DFT results

half-Heusler YNiBi, (001) biaxial strain, ε = +1.5%
functional: GGA-PBE
remark: doubtful: the gap is so narrow that the bands may be crossed or inverted
theoretical band gap: 0.12 eV